Simulation summary

Ta2WAl in P4/mmm by OFR2 → density of states within about 0.4 eV of the Fermi level 0.570 states/eV per atom
Ta2N in P-31m by DFT-r2SCAN → density of states within about 0.4 eV of the Fermi level 0.345 states/eV per atom
MoIr3 in P63/mmc, Au substituting for Ir, 1 in 18 by DFT-r2SCAN → density of states within about 0.4 eV of the Fermi level 0.661 states/eV per atom
Sr3Ag2Fe2O5S2 in I4/mmm, neutral Fe vacancy, 28-atom cell by WC (remark: not the ground state) → density of states within about 0.4 eV of the Fermi level 0.272 states/eV per atom, spin polarisation near the Fermi level -18.09 %, net spin moment of the cell 11.53 μB, largest spin moment on one atom 3.380 μB
LaIrCoSi2 in I-4m2 by r2SCAN+rVV10 → density of states within about 0.4 eV of the Fermi level 0.480 states/eV per atom
orthorhombic WIr2Rh in Amm2, No. 38, neutral W vacancy (site 2 of 2), periodic cell with 32 atoms by DFT-PBEsol → density of states within about 0.4 eV of the Fermi level 0.598 states/eV per atom
orthorhombic TiMo in Pmmn, No. 59, neutral Ti-on-Mo antisite defect (8-fold site), periodic cell with 32 atoms by mBEEF → density of states within about 0.4 eV of the Fermi level 1.026 states/eV per atom
monoclinic Au4Ag2Sn3 in C2/m, No. 12 by r2SCAN+SOC → density of states within about 0.4 eV of the Fermi level 0.300 states/eV per atom
orthorhombic Y2Co2Zn in Immm, No. 71 by DFT-r2SCAN → density of states within about 0.4 eV of the Fermi level 0.736 states/eV per atom
cubic ScNi4Au in F-43m, No. 216, neutral Ni vacancy, periodic cell with 24 atoms by DFT-r2SCAN → density of states within about 0.4 eV of the Fermi level 0.874 states/eV per atom, spin polarisation near the Fermi level -43.50 %, net spin moment of the cell 5.056 μB, largest spin moment on one atom 0.479 μB
trigonal ZrMoSe3Te in P3m1, No. 156 by SCAN+rVV10 → density of states within about 0.4 eV of the Fermi level 0.375 states/eV per atom
trigonal Hf3TaSe8 in P-3m1, No. 164, neutral Hf vacancy (site 2 of 2), periodic cell with 36 atoms by optB88-vdW → density of states within about 0.4 eV of the Fermi level 0.446 states/eV per atom
Ca3Pd2Ga3Ge in P31m by rev-vdW-DF2 → density of states within about 0.4 eV of the Fermi level 0.399 states/eV per atom
orthorhombic Ni3CuAl2 in Cmmm, No. 65, neutral Al vacancy, periodic cell with 36 atoms by DFT-PBEsol → density of states within about 0.4 eV of the Fermi level 0.532 states/eV per atom
tetragonal YGaAl2 in P4/mmm, No. 123, Al-site Sn, 1-in-16 replacement by HSE12s → density of states within about 0.4 eV of the Fermi level 0.311 states/eV per atom
orthorhombic Hf3AlN in Cmcm, No. 63, Hf-site Ca (14-fold site), x_Ca = 5.56% by DFT-PBEsol → density of states within about 0.4 eV of the Fermi level 0.518 states/eV per atom